{"formula": "trigonal Pd4Cu3Ga2", "sg": "P-3m1", "xc": "r2SCAN meta-GGA", "reflectance at 450 nm [%]": 50, "reflectance at 550 nm [%]": 59, "reflectance at 633 nm [%]": 66, "reflectance at 650 nm [%]": 67}
{"formula": "monoclinic Y4Ni3C5", "sg": "C2/m", "xc": "r2SCAN meta-GGA", "stiffness coefficient c46 [GPa]": -7.9}
{"formula": "orthorhombic CuSe3Br", "sg": "Pmna", "xc": "r2SCAN meta-GGA", "abs(C_Q) for Br [MHz]": 149, "highest zero-field quadrupole resonance frequency of the Br nuclei [MHz]": 74.7}
{"formula": "ZnSn4", "sg": "I4/mmm", "xc": "r2SCAN meta-GGA", "ħω_p (intraband, unscreened) [eV]": 8.94, "smallest principal Drude plasma energy ħω_p [eV]": 8.70, "lowest bulk plasmon energy [eV]": 13.35, "Q_LSP (−ε′/ε″) at 633 nm": 2.9, "total solar absorptance of an opaque surface [%]": 12, "visible transmittance T_vis at a film thickness of 10 nm [%]": 23}
{"formula": "monoclinic Ca3ScHf2P6", "sg": "C2/m", "xc": "r2SCAN meta-GGA", "interband part of Im ε(ω) at a photon energy of 3 eV": 5.3, "interband part of Im ε(ω) at a photon energy of 5 eV": 9.3}
{"formula": "tetragonal MgMnInO4", "sg": "P4122", "xc": "r2SCAN+U", "first-order pressure coefficient of the electronic gap [meV/GPa]": -6.4, "calculated band gap volume deformation potential [eV]": 0.99, "calculated derivative of the smallest direct gap with respect to ln V [eV]": 0.78, "slope of ln(magnetic moment) vs. ln(volume)": 0.20, "bulk modulus of elasticity [GPa]": 156}
{"formula": "2H-indium monoarsenide", "xc": "r2SCAN+rVV10", "CBM effective mass [mₑ]": 0.02, "experiment": "InAs (phase not stated): electron mass 0.023 m_e (78 K, extrapolated to zero magnetic field from 10-60 kG, cyclotron resonance)"}
{"formula": "triclinic CuFe(PO4)2", "sg": "P1", "xc": "r2SCAN+U", "mean atoms-in-molecules (AIM) charge on Cu [e]": 1.45, "mean atoms-in-molecules (AIM) charge on Fe [e]": 2.07, "mean atoms-in-molecules (AIM) charge on P [e]": 3.89, "mean atoms-in-molecules (AIM) charge on O [e]": -1.41}
{"formula": "tetragonal Cu10Fe2Sb4S13", "sg": "I-42m", "xc": "HSE06 hybrid DFT", "calculated band gap [eV]": 1.41}
{"formula": "InTi4N2S", "sg": "P-6m2", "xc": "r2SCAN meta-GGA", "stiffness coefficient c11 [GPa]": 293, "stiffness coefficient c12 [GPa]": 76.2, "stiffness coefficient c13 [GPa]": 106, "stiffness coefficient c33 [GPa]": 305, "stiffness coefficient c44 [GPa]": 116}
{"formula": "orthorhombic VMo", "sg": "Imma", "xc": "r2SCAN meta-GGA", "CIELAB lightness": 82, "CIE 1976 a* coordinate": -2, "CIELAB yellow-blue coordinate b*": 2, "CIELAB chroma": 3}
{"formula": "monoclinic C8H13N2O5P", "sg": "Pc", "xc": "r2SCAN+rVV10 shifted to the HSE06 gap", "threshold energy for direct absorption of 1 per micrometer [eV]": 4.76, "calculated onset–gap separation (E_onset − E_gap) [eV]": 0.35, "threshold energy for direct absorption of 10 per micrometer [eV]": 4.91, "coefficient of direct absorption for 589 nm light [per μm]": 0.00, "theoretical maximum power conversion efficiency of a 0.5 μm thick solar cell from direct absorption [%]": 0.0}
{"formula": "orthorhombic Ca2YPt", "sg": "Amm2", "xc": "r2SCAN meta-GGA", "ħω_p (intraband, unscreened) [eV]": 3.10, "smallest principal Drude plasma energy ħω_p [eV]": 2.30, "lowest bulk plasmon energy [eV]": 10.38, "Q_LSP (−ε′/ε″) at 633 nm": 0.90, "total solar absorptance of an opaque surface [%]": 37, "visible transmittance T_vis at a film thickness of 10 nm [%]": 46}
{"formula": "Ti2Ni3Sn2", "sg": "R3m", "xc": "r2SCAN meta-GGA", "maximum ρλ over the transport axes [×10⁻¹⁶ Ω m²]": 26.5}
{"formula": "BeTe", "sg": "P-3m1", "xc": "r2SCAN+rVV10 shifted to the HSE06 gap", "threshold energy for direct absorption of 1 per micrometer [eV]": 3.93, "calculated onset–gap separation (E_onset − E_gap) [eV]": 1.35, "threshold energy for direct absorption of 10 per micrometer [eV]": 4.44, "coefficient of direct absorption for 589 nm light [per μm]": 0.00, "theoretical maximum power conversion efficiency of a 0.5 μm thick solar cell from direct absorption [%]": 0.2}
{"formula": "C4H14Br4N2Pd", "sg": "P21/c", "xc": "HSE06 hybrid DFT", "calculated band gap [eV]": 2.31}
{"formula": "rhombohedral Sc4AgZn3", "sg": "R-3m", "xc": "r2SCAN meta-GGA", "DOS(E_F) [per eV per atom]": 0.71}
{"formula": "K2AuTlO", "sg": "P21/m", "xc": "r2SCAN+rVV10 shifted to the HSE06 gap", "refractive index along the b axis at 589 nm": 1.52, "refractive index n_c at 589 nm": 2.63, "n(589 nm) for E ⊥ bc": 2.77}
{"formula": "rhombohedral Sc4RhPt2Zn", "sg": "R-3m", "xc": "r2SCAN meta-GGA", "formation energy per atom [eV/atom]": -1.04}
{"formula": "orthorhombic La3InSe2", "sg": "Immm", "xc": "r2SCAN+rVV10", "EFG V_zz (In) [×10²¹ V/m²]": 11.8, "In quadrupolar asymmetry parameter η_Q": 0.65, "abs(C_Q) for In [MHz]": 220, "highest zero-field quadrupole resonance frequency of the In nuclei [MHz]": 35.3, "EFG V_zz (Se) [×10²¹ V/m²]": -0.93, "Se quadrupolar asymmetry parameter η_Q": 0.84}
{"formula": "ScPd8Bi2", "sg": "Immm", "xc": "r2SCAN meta-GGA", "n(Sc 3d) per atom summed over filled states": 1.6, "mean energy of the filled scandium 3d states measured from the Fermi level [eV]": -2.85, "n(Pd 4d) per atom summed over filled states": 9.4, "mean energy of the filled palladium 4d states measured from the Fermi level [eV]": -2.91, "n(Bi 6s) per atom summed over filled states": 1.7, "mean energy of the filled bismuth 6s states measured from the Fermi level [eV]": -11.47}
{"formula": "hexagonal diamond elemental silicon", "xc": "r2SCAN meta-GGA", "first-order pressure coefficient of the electronic gap [meV/GPa]": -21.9, "calculated band gap volume deformation potential [eV]": 2.12, "calculated derivative of the smallest direct gap with respect to ln V [eV]": -2.98, "bulk modulus of elasticity [GPa]": 96.8, "experiment": "Si (Fd-3m): pressure slope of the gap -14 meV/GPa; Si (diamond, Fd-3m): bulk modulus 99 GPa"}
{"formula": "tetragonal MgCo2RhC", "sg": "P4/mmm", "xc": "r2SCAN meta-GGA", "stiffness coefficient c11 [GPa]": 299, "stiffness coefficient c12 [GPa]": 112, "stiffness coefficient c13 [GPa]": 79.9, "stiffness coefficient c33 [GPa]": 413, "stiffness coefficient c44 [GPa]": 81.8, "stiffness coefficient c66 [GPa]": 71.1}
{"formula": "orthorhombic VCo5Ni6", "sg": "Immm", "xc": "r2SCAN meta-GGA", "d_NN(Co–Co) [Å]": 2.42, "d_NN(Ni–Ni) [Å]": 2.43, "V–Co nearest-neighbor distance [Å]": 2.46}